Calculated properties

Q: What does r²SCAN with HSE06 band edges give for a LaPd3 contact on Si(110) (remark: this method failed its lab check)?
A: The electron injection barrier is 0.59 eV and the hole injection barrier is 0.53 eV.

Q: What does r²SCAN+rVV10 give for orthorhombic GdScO3(110) covered by tetragonal BaCu2O2(100)?
A: The work of separation per unit area is 1.63 J/m^2, the shortest interatomic distance across the interface is 1.87 Å and the interface dipole potential is -1.82 eV.